Calculated properties

Pd3 Pt1 Sb4 in P2/m, No. 10 by r²SCAN (remark: with spin-orbit coupling) → decomposition energy ΔE_d (compound minus competing phases) 42 meV per atom